r2SCAN gives a Ga atom (bonded to 4 O; 3.86 Å from the defect) at interstitial H (charge -1; as H on metal; nearest metals Ga at 1.6 Å, Zn at 3.0 Å, In at 3.0 Å, Zn at 3.1 Å and Ga at 3.2 Å) in amorphous InGaZnO4 quenched at 270 K/ps (remark: not checked against measurements; a learned potential made the glass; usually not the lowest form at this charge; includes a lasting rearrangement of the glass; without the cell's charged background, about 0.2 eV higher per unit of positive charge; with the core hole its sign may differ) an initial-state Ga 1s core-level binding energy shift relative to the Ga average in the defect-free film of 0.23 eV and a Ga 1s binding energy shift in the initial-state approximation, relative to the same atom without the defect of 0.04 eV.